DFT results

| compound | space group | functional | result |
|---|---|---|---|
| trigonal ordered Rb<sub>0.5</sub>K<sub>0.5</sub>ZnAs<sub>0.5</sub>P<sub>0.5</sub> | P3m1 | DFT-HSE06 | calculated minimum direct band gap 1.27 eV; calculated SOC-corrected band gap 1.19 eV |
| orthorhombic MgCu<sub>5</sub>Au<sub>7</sub> | Imm2 | DFT-r2SCAN | heat of formation -0.11 eV/atom |
| hexagonal Ca<sub>2</sub>Zn<sub>2</sub>I | P6<sub>3</sub>/mmc | r²SCAN+rVV10 | imaginary part of the interband dielectric function at 0.5 eV 31; imaginary part of the interband dielectric function at 0.75 eV 7.9; imaginary part of the interband dielectric function at 1 eV 15; imaginary part of the interband dielectric function at 1.25 eV 12; imaginary part of the interband dielectric function at 1.5 eV 8.0; imaginary part of the interband dielectric function at 2 eV 6.2 |
| Sr2AgZn | Amm2 | DFT-r2SCAN | atomic volume 31.6 Å³ per atom |
| rhombohedral Li<sub>7</sub>UO<sub>6</sub> | R3 | r²SCAN+U shifted to the HSE06 gap | ordinary refractive index at 589 nm 1.80; refractive index along the c axis at 589 nm 1.85 |
| orthorhombic AuZn<sub>2</sub> | Cmcm | DFT-r2SCAN | heat of formation -0.18 eV/atom |
| monoclinic Sr<sub>3</sub>Ag<sub>4</sub>Sn<sub>2</sub> | C2/m | DFT-r2SCAN | density of states at the Fermi level 0.59 per eV per atom |
| CsMnCl3 | Pm-3m | r²SCAN+U+rVV10 | incompressibility 38 GPa |
| Chevrel-phase ErMo<sub>6</sub>Se<sub>8</sub> | - | DFT-r2SCAN | colour parameter L* 73; CIELAB red-green coordinate a* 1; CIELAB b* 2; C* (CIELAB color) 3 |
| C8H6CdClN3O3S | P21 | r²SCAN+rVV10 | effective hole mass for density of states calculations 5.2 m_0; 300 K effective density of valence-band states N<sub>V</sub> 3e+20 cm^-3; energy offset between the first and second valence bands 0.06 eV |
| cubic HfPdAgZn | F-43m | DFT-r2SCAN | colour parameter L* 67; CIELAB red-green coordinate a* 16; CIELAB b* -2; C* (CIELAB color) 16 |
| HfZrAuIn | P4mm | DFT-r2SCAN | density of states at the Fermi level 0.67 per eV per atom |